{"formula": "half-Heusler HfIrSb", "case": "Y atom occupying a Hf lattice site, 1 in 16", "xc": "hybrid DFT (HSE06)", "calculated widest gap in the density of states around EF [eV]": 1.606, "calculated E_gap (HOMO-LUMO) [eV]": 0.000}
{"formula": "ZnInGeN3", "sg": "P21, no. 4", "case": "Si atom occupying a Ge lattice site, 1 in 6", "xc": "DFT (LDA)", "remark": "doubtful: it includes the strain energy of another functional's geometry", "energy of substitution [eV]": -2.23}
{"formula": "MoNiAu2", "sg": "P4mm, no. 99", "xc": "DFT (r2SCAN)", "unit-cell edge length a [Å]": 2.765, "unit cell dimension c [Å]": 7.923, "ρ [g/cc]": 15.03, "avg. NN distance rNN [Å]": 2.647, "closest atom–atom distance [Å]": 2.557}
{"formula": "CoCu3Ni", "sg": "Cm", "xc": "EAM (force field)", "Debye temperature derived from elastic moduli [K]": 395.7}
{"formula": "body-centered cubic V(10-11) surface", "case": "10.2 Å film", "measured": "V (bcc, Im-3m): mean surface energy = 2.5 J/m²", "xc": "DFT (r2SCAN)", "E_surf [J m⁻²]": 2.63}
{"formula": "HfTi3Cr2Ir2", "sg": "I4mm, no. 107", "xc": "MACE-MPA-0 (machine-learned potential)", "mean atomic volume [Å3/atom]": 15.0}
{"formula": "PrAlH6(11-20) surface", "sg": "R-3m, no. 166", "case": "9.4 Å film", "xc": "HSE03", "calculated energy gap [eV]": 2.93}
{"formula": "filled beta-Mn-type Mo3Pd2N", "case": "O atom occupying a N lattice site, 1 in 4", "xc": "r²SCAN+D3(BJ)", "density of electronic states g(E) within roughly 0.4 eV on either side of the Fermi level [states/eV per atom]": 0.482}
{"formula": "Ti2TaNbC3", "sg": "R3m", "xc": "DFT (r2SCAN)", "density of electronic states g(E) within roughly 0.2 eV on either side of the Fermi level [states/eV per atom]": 0.527}
{"formula": "Mg3Zr", "sg": "P4/mmm, no. 123", "case": "neutral Mg self-interstitial, 32-atom cell", "xc": "DFT (r2SCAN)", "remark": "doubtful: the result may have an error that comes from the set-up or the analysis", "maximum host-atom displacement [Å]": 2.508}
{"formula": "In2Ga3As3Sb2", "sg": "Cm, no. 8", "case": "Sn atom occupying an As lattice site (site 1 of 3), 1 in 9", "xc": "GAM", "remark": "doubtful", "energy of substitution [eV]": 0.98}
{"formula": "Sr3Pt4Ge2", "sg": "C2/m", "case": "K substituting for Sr (12-fold site), 1 in 9", "xc": "WC", "density of electronic states g(E) within roughly 0.4 eV on either side of the Fermi level [states/eV per atom]": 0.430}